formula & symmetry & case & method & remark & result & measured \\
\hline
tetragonal Ca$_{6}$ZnAl & I4/mmm & - & DFT-HSE06 & doubtful: it includes the strain energy of another functional's geometry & formation energy -0.1 eV/atom & - \\
hexagonal Y$_{2}$PdAs$_{2}$ & P6$_{3}$mc & (10$\bar{1}$0) slab, film 7.4 angstroms in thickness & DFT-r2SCAN & - & surface energy 1.6 J/m2 & - \\
(010)-oriented Ga2SSeTe surface & #9 & 6.9-Å-thick slab & DFT (LDA) & - & calculated band gap 1.0 eV & - \\
trigonal Pt$_{4}$Cu$_{3}$Al$_{3}$ & P3m1 & (11$\bar{2}$0) slab, film 8.3 angstroms in thickness & DFT-PBEsol & - & density of states within about 0.2 eV of the Fermi level 0.387 states/eV per atom & - \\
cubic Cu$_{3}$AsS$_{4}$ & P$\bar{4}$3m & neutral Zn in an interstitial position ($\mathrm{Zn_{i}}$), 32-atom supercell & DFT-r2SCAN & doubtful: a label or description may not fit the structure that was computed & density of states within about 0.4 eV of the Fermi level 0.265 states/eV per atom & - \\
In4BiP3 & Imma & - & DFT-r2SCAN & - & energy of mixing from InBi and InP in the P42/mnm structure 59.15 meV/atom & - \\
rhombohedral Zn$_{3}$Al$_{5}$ & R$\bar{3}$m & - & DFT-HSE06 & - & bulk modulus 80 GPa & - \\
tetragonal ScAgW$_{2}$O$_{8}$ & I$\bar{4}$m2 & - & DFT-HSE06 & - & lattice constant a 7.257 Å; lattice constant c 6.360 Å; density 6.429 g/cm³; mean distance to the nearest neighbour 1.863 Å; mean distance from W to its 4 nearest neighbours 1.781 Å & - \\
monoclinic ordered CdS$_{0.25}$Se$_{0.75}$ & C2/m & (010) slab, film 5.9 angstroms in thickness & r²SCAN+SOC & - & work function 5.0 eV & - \\
tetragonal YMnAu$_{4}$ & P4/mmm & (110) slab, film 5.0 angstroms in thickness & PBEsol+DMFT & - & largest lasting moment of a d shell in the paramagnet 4.032 μB; largest instantaneous moment of a d shell 4.092 μB & - \\
triclinic HgTeCl & P$\bar{1}$ & free-standing 2D crystal, 1L nanosheet & DFT (LDA) & - & electron affinity 4.3 eV & - \\
monoclinic ordered Sr$_{2}$ZnSb$_{0.5}$P$_{1.5}$ & Cm & - & DFT-r2SCAN & - & formation energy -1.1 eV/atom & - \\
ScMn6Sn6 & P6/mmm & - & BEEF-vdW & doubtful: the average over energy may be far from the value at the Fermi level itself, and can even change the other way & density of states within about 0.4 eV of the Fermi level 0.559 states/eV per atom; spin polarisation near the Fermi level -13.46 % & - \\
tetragonal Pd$_{4}$Si & P4/nbm & (100) slab, film 11.0 angstroms in thickness & DFT-HSE06 & doubtful: it includes the strain energy of another functional's geometry & surface energy 1.6 J/m2 & - \\
triclinic Hf$_{2}$TiMo$_{3}$N$_{6}$ & P1 & neutral Ti antisite on the Mo site (TiMo) (site 2 of 3), 36-atom supercell & DFT-r2SCAN & - & mean outward shift of the defect site's first shell of neighbours -0.034 Å; largest shift of a host atom 0.070 Å & - \\
tetragonal Ca$_{2}$Ir$_{3}$PdGe$_{4}$ & P$\bar{4}$m2 & neutral B in an interstitial position ($\mathrm{B_{i}}$), 30-atom supercell & DFT-r2SCAN & - & density of states within about 0.4 eV of the Fermi level 0.450 states/eV per atom & - \\
tetragonal La$_{8}$Sn$_{5}$P & I$\bar{4}$ & neutral La-site vacancy (VLa) (9-fold site), 28-atom supercell & rev-vdW-DF2 & - & density of states within about 0.4 eV of the Fermi level 0.713 states/eV per atom & - \\
Pd5SnSe2 & I4/mmm & - & HSEsol & - & calculated band gap 0.0 eV & - \\
triclinic PdSeICl & P$\bar{1}$ & free-standing 2D crystal, 1L nanosheet & SCAN+rVV10 & doubtful: it includes the strain energy of another functional's geometry & formation energy -0.4 eV/atom & - \\
CeTeCl & - & film with its surfaces parallel to the (001) planes, t ≈ 8 Å, outermost Te atoms replaced with Se & PBEsol+SOC & - & magnetic moment 0.3 μB/atom & - \\
corundum-type In2O3 & R-3c & - & LAK & - & calculated smallest direct gap 2.175 eV & In2O3 (Ia-3): band gap = 2.61 eV \\
rhombohedral Zr$_{2}$AlN & R$\bar{3}$m & (11$\bar{2}$0) slab, film 9.6 angstroms in thickness & optPBE-vdW & - & density of states within about 0.2 eV of the Fermi level 0.478 states/eV per atom & - \\
rhombohedral AlSnS$_{2}$ & R$\bar{3}$m & (11$\bar{2}$0) slab, film 5.2 angstroms in thickness & HISS & doubtful: it includes the strain energy of another functional's geometry & surface energy 0.7 J/m2 & - \\
cubic ScHfRuNi & F$\bar{4}$3m & Mn-on-Ru substitution (MnRu), 1/8 substitution & MACE-MPA-0 (machine-learned potential) & - & substitution energy 1.3 eV & - \\